1. CsFeO2 (space group I-42d, #122), transition: Néel: r2SCAN linear response, mean field mean-field Néel temperature T_N from linear-response theory 1626 K
2. filled skutterudite SmFe4P12: DFT-r2SCAN density ρ 5.27 g/cm^3, decomposition energy (negative if stable) 17 meV/atom, density of states at the Fermi energy 0.37 per eV per atom
3. Ag2MgSe2 (space group P-42m): DFT-r2SCAN enthalpy of formation -0.6 eV atom⁻¹
4. MgB4 (space group Pnma, #62): DFT-r2SCAN density ρ 2.52 g/cm^3, decomposition energy (negative if stable) -7 meV/atom, cohesive energy (E_coh) 5.47 eV atom⁻¹; vs experiment: density 2.495 g/cm³ (pycnometry)
5. CsSnI3 (space group P4/mbm, #127): r2SCAN+rVV10 enthalpy of formation -1.1 eV atom⁻¹
6. MnMoCl6 (space group P1): r2SCAN+U enthalpy of formation -1.3 eV atom⁻¹
7. antiperovskite Fe3PtN: DFT-PBEsol enthalpy of formation -0.2 eV atom⁻¹
8. Sc2W3C5 (space group P63/mmc, #194): DFT-PBE density ρ 10.59 g/cm^3, decomposition energy (negative if stable) 4 meV/atom, cohesive energy (E_coh) 7.61 eV atom⁻¹, density of states at the Fermi energy 0.29 per eV per atom
9. AgAuSe (space group Cmcm): an optimally tuned hybrid (PBE-based, with a spin-orbit correction) computed difference between the minimum direct gap and the fundamental gap with the optimally tuned hybrid functional 0.08 eV
10. K2NaSbF6 (space group Fm-3m, #225): DFT-r2SCAN B_0 40 GPa
11. K2PtBr4 (space group P4/mmm, #123): DFT-HSE06 computed minimum direct band gap 2.85 eV
12. Cs2CrS2 (space group P-1): DFT-r2SCAN atomic volume 32 Å3/atom
13. CsSiI3 (space group R3m, #160): DFT-r2SCAN shear modulus of elasticity 7 GPa, Young's modulus E 17 GPa
14. GdTh2SbAs2 (space group P63/mmc, #194): r2SCAN+rVV10 maximum local moment m_max 7.06 μ_B, magnetization 0.00 T, magnitude of the spin polarization at the Fermi level 0.0 %, energy by which FM order is favored over the best competing order -5 meV per magnetic atom
15. Ce2Ir6Zn11 (space group R-3m, #166): DFT-PBE magnetic moment per atom 0.0 μ_B/atom
16. LaUN2 (space group R-3m, #166): DFT-PBE enthalpy of formation -1.3 eV atom⁻¹
17. Cs3Sc2Sb3 (space group P-62m, #189): DFT-r2SCAN atomic volume 48 Å3/atom
18. CuFe2InSe4 (space group I-42m, #121): DFT-r2SCAN maximum local moment m_max 3.27 μ_B, magnetization 0.00 T, energy by which FM order is favored over the best competing order -152 meV per magnetic atom
19. CoAlSi (space group I4/mmm, #139): DFT-r2SCAN maximum local moment m_max 0.12 μ_B, magnetization 0.03 T, magnitude of the spin polarization at the Fermi level 6 %, energy by which FM order is favored over the best competing order 0.0 meV per magnetic atom
20. Cs2EuAlO4 (space group I-4, #82): DFT-r2SCAN (remark: the magnetic order is undecided) magnetic moment per atom 0.8 μ_B/atom
21. Pd3TeO6 (space group R-3m): HSE06+D3 enthalpy of formation -0.5 eV atom⁻¹
22. NaLi2AlF6 (space group P-1, #2): r2SCAN+rVV10 magnetic moment per atom 0.0 μ_B/atom
23. Cs2MgI4 (space group Ama2): DFT-HSE06 computed energy band gap 4.9 eV
24. CoThN2 (space group P4/mmm, #123): DFT-r2SCAN computed energy band gap 0.0 eV